DFT results

Compound  Space group  System  Functional  Remark  q_min (most negative stable charge) [e]
monoclinic HfO2  P21/c  Lu on Hf's site next to N on O's site  HSE06  shallow levels aren't counted  -2